Computed values

When MgNb$_2$O$_8$Ti [C2] is calculated with DFT-r2SCAN, the unit-cell parameter a is 6.544 Å, the unit cell dimension b is 10.66 Å and the lattice parameter c is 4.848 Å.
We ran DFT-r2SCAN on MoN$_2$Zr [Pnma] and found that its unit-cell parameter a is 5.518 Å, its unit cell dimension b is 3.049 Å, its lattice parameter c is 10.47 Å, its density is 8.112 g/cc, its average nearest-neighbor distance ⟨d$_{NN}$⟩ is 2.161 Å and its minimum interatomic distance is 2.116 Å.
When Ir$_9$NiV$_2$ [P4/mmm] is calculated with DFT-r2SCAN, the unit-cell parameter a is 3.800 Å and the lattice parameter c is 11.38 Å.
When barium on the gadolinium site (site 2 of 3) in monoclinic Gd$_2$O$_3$ (1 in 12) is calculated with DFT-PBEsol, the unit-cell parameter a is 14.06 Å, the unit cell dimension b is 3.590 Å, the lattice parameter c is 8.830 Å, the average distance from the dopant site to its 7 nearest neighbors is 2.618 Å and the relative change in mean atomic volume is 3.077 %.
When chalcopyrite AlCuS$_2$ [I$\bar{4}$2d] is calculated with DFT-r2SCAN, the unit-cell parameter a is 5.294 Å and the lattice parameter c is 10.46 Å. Experiment gives it a = 5.31 Å (chalcopyrite, X-ray diffraction).
We ran DFT-PBEsol on B$_4$Co$_4$Fe$_3$Ni [Amm2] and found that its unit-cell parameter a is 6.963 Å, its unit cell dimension b is 4.159 Å and its lattice parameter c is 7.030 Å.
We ran DFT-r2SCAN on boron on the carbon site (next to 3 Mo and 3 Ti) in C$_2$MoSiTi$_2$ [P$\bar{6}$m2] (1 in 16) and found that its unit-cell parameter a is 3.079 Å, its lattice parameter c is 17.42 Å, its average distance from the dopant site to its 6 nearest neighbors is 2.182 Å and its relative change in mean atomic volume is 0.290 %.
When Ge$_3$SiSn$_2$ [I$\bar{4}$m2] is calculated with DFT-r2SCAN, the unit-cell parameter a is 4.184 Å, the lattice parameter c is 17.87 Å, the density is 5.131 g/cc, the average nearest-neighbor distance ⟨d$_{NN}$⟩ is 2.542 Å and the shortest distance between non-H atoms is 2.468 Å.
We ran DFT-r2SCAN on nickel on the palladium site (site 1 of 2) in Au$_{12}$InPd$_3$ [P4/mmm] (1 in 6) and found that its unit-cell parameter a is 4.102 Å, its lattice parameter c is 16.24 Å, its average distance from the dopant site to its 12 nearest neighbors is 2.839 Å and its relative change in mean atomic volume is -0.689 %.
When Sn substituting for Ni in Ni2GeO4 [Fd-3m] (6.25% Sn) is calculated with DFT-r2SCAN, the unit-cell parameter a is 8.286 Å, the average distance from the dopant site to its 6 nearest neighbors is 2.092 Å and the relative change in mean atomic volume is 2.351 %.
We ran DFT-r2SCAN on Sr3NiAl3Ge2 [P-62m] and found that its unit-cell parameter a is 7.206 Å and its lattice parameter c is 4.520 Å.
We ran DFT-r2SCAN on CrFe$_2$Mn$_5$ [I4/mmm] (remark: doubtful: the cell may not be fully relaxed) and found that its unit-cell parameter a is 5.695 Å and its lattice parameter c is 6.186 Å.
We ran DFT-r2SCAN on arsenic on the germanium site in Ge$_3$Hf$_3$Ta$_2$ [P6$_3$/mcm] (1 in 12) and found that its unit-cell parameter a is 7.853 Å, its lattice parameter c is 5.393 Å, its average distance from the dopant site to its 11 nearest neighbors is 2.863 Å and its relative change in mean atomic volume is -0.078 %.
We ran DFT-r2SCAN on tantalum on the titanium site in LiNbO3-type MgO$_3$Ti (1 in 8) and found that its unit-cell parameter a is 5.087 Å, its lattice parameter c is 13.77 Å, its average distance from the dopant site to its 3 nearest neighbors is 1.916 Å and its relative change in mean atomic volume is 1.084 %.
When OsRuTa$_6$ [P4/mmm] is calculated with DFT-r2SCAN, the unit-cell parameter a is 3.207 Å, the lattice parameter c is 6.575 Å, the density is 16.91 g/cc, the average nearest-neighbor distance ⟨d$_{NN}$⟩ is 2.787 Å, the average distance from Ru to its 8 nearest neighbors is 2.773 Å and the average distance from Os to its 8 nearest neighbors is 2.773 Å.
We ran DFT-HSE06 on P substituting for S in NaCNS [Pnma] (1 in 8) and found that its unit-cell parameter a is 13.60 Å, its unit cell dimension b is 4.049 Å, its lattice parameter c is 5.726 Å, its ⟨d$_{NN}$⟩ at the dopant site is 1.711 Å and its relative change in mean atomic volume is 0.539 %.
When Al$_3$Ga$_5$SSe$_7$ [P3m1] is calculated with r²SCAN+D3(BJ), the unit-cell parameter a is 7.460 Å and the lattice parameter c is 32.24 Å.
We ran DFT-HSE06 on vanadium on the niobium site in B-Nb$_2$O$_5$ [C2/c] (8.33% V) and found that its unit-cell parameter a is 12.66 Å, its unit cell dimension b is 4.872 Å, its lattice parameter c is 5.571 Å, its average distance from the dopant site to its 6 nearest neighbors is 1.926 Å and its relative change in mean atomic volume is -1.061 %.
We ran r²SCAN+rVV10 on Sb substituting for Sn in HfSnPt2Se8 [P-1] (1 in 4) and found that its unit-cell parameter a is 3.750 Å, its unit cell dimension b is 6.582 Å, its lattice parameter c is 12.01 Å, its average distance from the dopant site to its 6 nearest neighbors is 2.779 Å and its relative change in mean atomic volume is -0.063 %.
We ran DFT-r2SCAN on titanium on the mercury site in wurtzite-stannite Cu$_2$HgS$_4$Si (1 in 4) and found that its unit-cell parameter a is 7.611 Å, its unit cell dimension b is 6.432 Å, its lattice parameter c is 6.238 Å, its average distance from the dopant site to its 4 nearest neighbors is 2.487 Å and its relative change in mean atomic volume is -0.654 %.
When vanadium on the titanium site in C$_5$Cr$_2$Ta$_2$Ti [R3m] (1 in 4) is calculated with DFT-r2SCAN (remark: not the ground state), the unit-cell parameter a is 3.098 Å, the lattice parameter c is 36.46 Å, the average distance from the dopant site to its 6 nearest neighbors is 2.145 Å and the relative change in mean atomic volume is -0.507 %.
We ran DFT-r2SCAN on PdTi$_5$ [Cmmm] and found that its unit-cell parameter a is 4.411 Å, its unit cell dimension b is 13.83 Å and its lattice parameter c is 3.239 Å.
When selenium on the sulfur site (site 1 of 2) in BaCu$_2$S$_4$Sn [P3$_1$21] (1 in 12) is calculated with DFT-r2SCAN, the unit-cell parameter a is 6.408 Å, the lattice parameter c is 15.78 Å, the average distance from the dopant site to its 3 nearest neighbors is 2.505 Å and the relative change in mean atomic volume is 1.212 %.
When niobium on the titanium site in In$_3$Ir$_2$Ti$_3$ [P$\bar{6}$2m] (1 in 9) is calculated with DFT-r2SCAN, the unit-cell parameter a is 7.362 Å, the lattice parameter c is 3.020 Å, the average distance from the dopant site to its 12 nearest neighbors is 2.924 Å and the relative change in mean atomic volume is 0.438 %.